Calculated properties

crystal & system & method & remark & result \\
\hline
a-InZnO (In:Zn = 5:1) & O atom (bonded to 5 In; to 4 In without the defect; 3.05 Å from the defect) at an O vacancy (charge +2; the missing O was bonded to 3 In and 1 Zn; nearest metals Zn at 2.5 Å, In at 2.6 Å, In at 2.7 Å, In at 2.7 Å and In at 3.0 Å) & r2SCAN & not checked against measurements; a learned potential made the glass; without the cell's charged background, about 0.2 eV higher per unit of positive charge; with the core hole its sign may differ & initial-state O 1s binding-energy shift (relative to its element's mean in the defect-free film) 0.26 eV; initial-state O 1s binding-energy shift (relative to the same atom without the defect) 0.37 eV \\
m-HfO$_{2}$ & point defect $\mathrm{Mo_{i}}$, charge -3, spin 1/2, about C1 symmetry, nucleus: Hf with 7 O at 2.10 to 2.28 Å and 1 Mo at 2.55 Å, 2.55 Å from the atom with the most spin & r2SCAN on HSE06 geometries & this charge is never the stable one & net spin on the atom (in its Voronoi cell) 0.164 electrons \\